decomposition of Al(CH3)3* to Al(CH3)2* + CH3* on θ-phase CuAl2(001) with Al termination and a dmap precoverage of 2.2/nm², 1.83 nm² cell, dmap: 1-dimethylamino-2-propoxide / harmonic transition-state theory on rev-vdW-DF2 (remark: this method missed its lab check on clean surfaces' barriers; the surface itself rearranges; the layer rearranges into a higher form than its reference, and a lower one may exist; getting through the layer probably has a higher barrier) / log10 k_b (s⁻¹ per site, unit coverages) at 300 °C 7.4
MgZnSe2 (space group P-4m2), Hf_{Zn} defect, atomically ordered alloy, each species in equilibrium with its pure elemental phase / DFT-HSE06 (remark: a hybrid suits this metal reservoir poorly; not checked against measurements) / defect formation energy with E_F halfway between the VBM and CBM 0.01 eV / favored charge state for the Fermi level at the gap center 2 e / formation energy at the VBM for charge state +2 -2.93 eV / formation energy at the VBM for charge state +1 -0.95 eV / formation energy at the VBM for charge state 0 1.80 eV
amorphous ZrO2, reaction Zr-O + HBr → Zr-Br + H-O of one molecule with one Zr-O bond, at one 1.96 Å bond picked for a low transition state, with the attacked Zr bonded to 6 O, and the leaving O to 2 Zr at an angle of 146° to the bond, in the product / r2SCAN+rVV10 (remark: a learned potential made the glass; other bonds change too) / Zr(attacked)–O(leaving) distance 2.70 angstrom / Zr–Br distance (attacked atom to the molecule's Br) 2.69 angstrom / separation of the migrating hydrogen from the molecule-derived bromine 2.47 angstrom / distance between the leaving-group oxygen and the transferring hydrogen 0.98 angstrom
individual W adatom on Ru(0001) in the presence of 0.25 ML of coadsorbed O / r2SCAN+rVV10 (remark: the adatom is metastable, as it's lower once it enters or rearranges the surface; the slab's magnetism may be an artefact; the added element's arrangement is assumed) / minimum adatom–O distance in the ground-state adsorption geometry 1.81 angstrom / perpendicular height over the clean surface's highest atom, in the most favorable site 0.89 angstrom / Bader partial charge at the energetically preferred site 2.17 e / absolute Hirshfeld spin moment of the adatom at its most stable site 0.00 μB
Hf0.5Zr0.5O2:Ba (Pca2₁, 3.12% cation-site substitution, 1.56% of O sites vacant for charge balance), (001) film with ε_xx = ε_yy = -1% in the film plane, one Zr16Hf15BaO63 SQS supercell, homogeneous reversal via space group Pbcm, O atoms traversing the cation planes / DFT-PBEsol (remark: the same calculation in r2SCAN+rVV10 missed its lab check; real films switch at far lower fields) / E_c (intrinsic, max. path slope, forward) 17.8 MV/cm / backward intrinsic coercive field (maximum-slope estimate from the switching path) 19.5 MV/cm
Mg segregant at the coincidence interface between Rh(111) and β-Si3N4(0001), most favorable segregation site, 1 solute per 1.56 nm², supercell with 25:3 surface cells, rotation angle 30°, in-plane strains in Si3N4 of 2% and 2% / DFT-r2SCAN (remark: an idealized interface, with no sites tried inside the Si3N4) / smallest Mg-N spacing around the Mg solute 2.17 angstrom / smallest Mg-Si spacing around the Mg solute 2.76 angstrom / smallest Mg-Rh spacing around the Mg solute 2.77 angstrom / q_Bader of the Mg solute 1.72 e / μ_Hirshfeld(Mg solute) 0.00 μB / volume of the Voronoi polyhedron around the Mg solute 14.0 Å^3
O vacancy close to the o-Hf0.5Zr0.5O2(100)/a-SiO2 heterointerface, z = 1.9 Å into amorphous SiO2, with z = 0 at interface 1 / HISS (remark: one site in one model; a metastable level in HSE06; the defect moves or rebonds away from this site; a nearby site is lower; a lower state of another sort isn't counted; the same calculation in HSE06 missed its lab check) / (+2/+1) charge transition level above the VBM of orthorhombic Hf0.5Zr0.5O2 4.20 eV
Si3N4 (silicon nitride), lattice N atom given an initial recoil energy, β-Si3N4-type, C3-axis site, 3 Si neighbours, 182-atom cell, 0 K, knock-on aimed about 3° off one bond, toward its partner, 3° from the nearest bonded-neighbour direction, 87° to the c axis, miss distance 0.1 Å to the Si atom 1.7 Å ahead, single run at 51.4 eV recoil energy / r2SCAN molecular dynamics / kinetic energy of the primary knock-on atom at 2.54 fs 31.48 eV / kinetic energy of the primary knock-on atom at 3.43 fs 12.08 eV / kinetic energy of the primary knock-on atom at 5.1 fs 1.68 eV / kinetic energy of the primary knock-on atom at 7.76 fs 9.70 eV / kinetic energy of the primary knock-on atom at 11.38 fs 12.11 eV / kinetic energy of the primary knock-on atom at 17.53 fs 10.37 eV
rutile TiO2 with 1 Zn for Ti and 2 Ta for Ti in 16 formula units, lowest arrangement found, stress-free, space group Cm, the ideal rutile cell's axes a ≤ b, single domain at 0 K and fixed strain / DFT (LDA) (remark: the same calculation in r2SCAN+rVV10 missed its lab check; the rutile cell can't hold a distortion that may lower it; functionals disagree on how polar it is; the cell is polar, so this may be a frozen ferroelectric's response; undoped rutile TiO2 comes out much too soft) / ε_r along c between E = −1 and +1 MV/cm 223 / dielectric polarization induced by a c-axis bias of 1 MV/cm of the stiffer polarity 17.69 μC cm⁻² / stored energy per unit volume at 1 MV/cm applied along c in the stiffer sense 7.18 J/cm³ / change in c-axis polarization on applying 1 MV/cm along c with the softer polarity 21.67 μC cm⁻² / electrostatic energy density stored under a field of 1 MV/cm applied in the softer sense of the c axis 8.53 J/cm³
In-Ga-Zn oxide (amorphous, 2:3:1 metal atomic ratio), Zn atom (bonded to 4 O; 3.46 Å from the defect) at an O vacancy (charge 0; the missing O was bonded to 1 In and 2 Ga; nearest metals In at 1.3 Å, Ga at 1.8 Å, Ga at 2.4 Å, In at 3.3 Å and Zn at 3.5 Å) / HSE06 on r2SCAN geometries (remark: such values missed their lab check; a learned potential made the glass) / C_Q (e²qQ/h) of ⁶⁷Zn -20.4 MHz
solid Cr(C7H5F3)(CO)3 (C7H5F3 has SMILES FC(F)(F)c1ccccc1), P21/c phase, molecular solid, 4 formula units in each primitive cell / rev-vdW-DF2 / mean r(Cr–C) 2.085 angstrom / shortest non-bonded O...H distance between molecules 2.34 angstrom / shortest non-bonded O...C distance between molecules 3.01 angstrom / shortest non-bonded F...H distance between molecules 2.43 angstrom / shortest non-bonded Cr...F distance between molecules 4.06 angstrom
Ge(100)-(2×1), with one OH and one H on each dimer, and every OH on the same side of the row, Al atom (in C2H6Al; bonded to 2 C, and to 2 O of the surface) of the adsorbed product of the step O-H* + AlMe3 → O-AlMe2* + CH4, coverage 0.78 per nm² / PBEsol ΔSCF on r2SCAN+rVV10 geometries (remark: not checked against measurements; the product may have lower forms) / Al 2p3/2 CLS (ref. Al bonded to 3 C in TMAl gas) -2.08 eV
ferroelectric lithium tantalate, Pd_{i} defect, chemical potentials referenced to the elemental phases / rev-vdW-DF2 with HSE06 band edges (remark: a lower state may be missing; the guest may have taken a host atom's site; not checked against measurements) / defect formation energy with E_F halfway between the VBM and CBM 2.88 eV / favored charge state for the Fermi level at the gap center 2 e
the aqueous reaction SiF3(SiH3) + NH2OH → SiF3(ONH2) + SiH4, undissociated molecules at 1 mol/L in pure water, no explicit solvent / ωB97M-V/C-PCM//B3LYP-D4 (remark: checked against only a few measurements) / Δ_rG(25 °C) -103.9 kJ/mol
Cr at the Ir(111)/TiN(111) coincidence interface with Ti-terminated TiN, Γ = 1/1.02 atoms/nm², 16:13 interface supercell, twisted by 13.9°, TiN lattice strained 0.8% and 0.8% / DFT-PBEsol (remark: not checked against measurements; an idealized interface, with no sites tried inside the TiN) / minimum segregation energy over all sites, relative to a substitutional site in bulk Ir (negative if bound) 0.18 eV
the reaction ZrCpCl3* + Si* → ZrCpCl2* + SiCl* on Si-terminated ZrSi2(021) (axes c < a < b) / optB88-vdW//rev-vdW-DF2 (remark: this method puts whole depositions too far uphill) / reaction energy relative to isolated adsorbed species, without coadsorbate interactions -0.50 eV